## MgMn8O13 (R-3)
PBE+U results
E_form: -1.9 eV atom⁻¹

## rhombohedral Hf₂Nb₂CN₃ (R3̄m, rhombohedral)
PET-MAD-S 1.6 (machine-learned potential) results
remark: without LO-TO splitting
highest Γ-point phonon frequency: 616 cm^-1

## InGaAl6N8 (Pm)
PET-MAD-S 1.6 (machine-learned potential) results
incompressibility: 190 GPa

## trigonal Zr₂SiN₃ (P3̄m1, trigonal)
MACE-MPA-0 (machine-learned potential) results
C44: 130.8 GPa
Poisson's ratio (Hill): 0.329
longitudinal wave speed cL in a polycrystal: 7.574 km s⁻¹
transverse acoustic velocity vT in polycrystalline form: 3.820 km s⁻¹
Debye temperature ΘD from the average sound velocity: 574.8 K

## SnO, sheet, +1% uniaxial strain along a shortest lattice vector
LDA results
valence band maximum below the vacuum level: 5.7 eV

## wurtzite ZnS, (0001) biaxial strain, ε = -1%
PBE results
static dielectric constant: 9
lab value: unstrained ZnS (β, F-43m): static permittivity 8.3

## rhombohedral GaBN₂ (R3m, rhombohedral), at 5 gigapascals
HSE06@PBE results
calculated minimum direct energy gap: 4.911 eV

## Ti2NbCo4Al5 (Pm)
PBEsol results
distance from niobium to the closest atom in its first coordination shell: 2.615 angstrom
distance from Nb to its farthest first-shell neighbor: 2.758 angstrom

## orthorhombic K₂ZrO₃ (Pnma, orthorhombic), under +6.75% shear between [001] and [010]
r2SCAN results
directional harmonic mean hole mass ⟨1/mh*⟩⁻¹: 2.454 mₑ
E_strained − E_unstrained: 5.029 meV/atom
τ_shear: 1.335 GPa

## Sr2TiN2Br2 (I4/mmm), -0.8% uniaxial strain along [001]
PBEsol results
unit-cell parameter a: 4.110 angstrom
lattice parameter c: 16.09 angstrom
D_calc: 5.021 g/cc
average nearest-neighbor distance ⟨dNN⟩: 2.427 angstrom
distance from nitrogen to the closest atom in its first coordination shell: 2.055 angstrom
distance from N to its farthest first-shell neighbor: 2.055 angstrom

## orthorhombic Cr₂WMoN₄ (Pmm2, orthorhombic), under biaxial strain of +1.5% in the (001) plane, other dimensions fixed
r2SCAN results
electronic DOS in a window of about ±0.2 eV centered on the Fermi energy: 0.420 states/eV per atom
spin polarization around the Fermi energy: 71.67 %
maximum local spin moment: 2.394 μ_B

## tetragonal Cs₂Sn₂Cl₃Br₃ (P4mm, tetragonal)
PET-OMat-S (machine-learned potential) results
E_form: -1.5 eV atom⁻¹

## hexagonal AgZn₃ (P6̄m2, hexagonal)
PET-OMAD-S (machine-learned potential) results
cell volume per atom: 15 Å³/atom

## tetragonal La₃FeAl₂O₉ (P4/mmm, tetragonal), (001) biaxial strain, ε = -2.4%
PBEsol results
perpendicular strain ε⊥ along the (001) normal: 1.815 %

## monoclinic NbVO₅ (Cm, monoclinic)
r2SCAN results
cell volume per atom: 13 Å³/atom

## NiV2 (Fm-3m)
MACE-MPA-0 (machine-learned potential) results
remark: without LO-TO splitting
highest Γ-point phonon frequency: 193 cm^-1

## tetragonal RhCoPtAl₃ (P4mm, tetragonal)
PBE results
electronic DOS in a window of about ±0.2 eV centered on the Fermi energy: 0.400 states/eV per atom
spin polarization around the Fermi energy: 22.87 %
maximum local spin moment: 0.735 μ_B

## trigonal Pb₂Si₆C₇Ge (P3m1, trigonal), (0001) biaxial strain, ε = -3.6%
rev-vdW-DF2 results
cell volume per atom: 13 Å³/atom

## rhombohedral Hf₂Ti₂C₃N (R3m, rhombohedral)
PBEsol results
cell volume per atom: 11 Å³/atom

## LaPd3B (Pm-3m), at 8 GPa
PBEsol results
electronic DOS in a window of about ±0.2 eV centered on the Fermi energy: 0.893 states/eV per atom

## Au2PbP2 (Cmcm), -0.75% biaxial strain in the (001) plane
PBEsol results
distance from Pb to its farthest first-shell neighbor: 3.248 angstrom
perpendicular strain ε⊥ along the (001) normal: 0.457 %

## rhombohedral Zn₂SnSiO₆ (R3, rhombohedral)
MACE-MPA-0 (machine-learned potential) results
remark: without LO-TO splitting
highest Γ-point phonon frequency: 735 cm^-1

## rhombohedral SnSb₂O₆ (R3, rhombohedral), +0.5% uniaxial strain parallel to [112̄0]
PBE+D3(BJ) results
cell volume per atom: 15 Å³/atom

## EuRh2Ga (P63/mmc)
PBE+U results
unit-cell parameter a: 5.658 angstrom
lattice parameter c: 16.03 angstrom